DFT results

Sr₄BiSbO [Cmcm] | DFT-HSE06 (remark: doubtful: it includes the strain energy of another functional's geometry) | ΔE_mix vs. I4/mmm Sr₄Bi₂O and I4/mmm Sr₄Sb₂O: 0.305 meV/atom
Sr8Bi3SbO2 [Amm2] | DFT-HSE06 (remark: doubtful: it includes the strain energy of another functional's geometry) | ΔE_mix vs. I4/mmm Sr₄Bi₂O and I4/mmm Sr₄Sb₂O: -2.183 meV/atom